DFT results

[rev-vdW-DF2] PH2 on a NiSi(010) surface terminated by both Ni and Si atoms (indexed with b < a < c): nearest surface Ni distance from adsorbate P = 2.25 angstrom, nearest surface Si distance from adsorbate P = 2.33 angstrom, intra-adsorbate P–H bond length = 1.43 angstrom